First-principles data

## trigonal CdTe [P3m1, #156], In at the Cd position (InCd), 1 out of 18
GGA-PBEsol results
lattice constant a: 4.614 Å
lattice constant c: 7.508 Å
mean distance from the doped site to its 4 nearest neighbours: 2.895 Å
change in volume per atom: 1.063 %

## trigonal ordered Ga0.5Al0.5N [P3m1, #156], (11-20)-oriented surface, d_slab = 4.7 Å
PBE+D3(BJ) results
electron affinity: 3.82 eV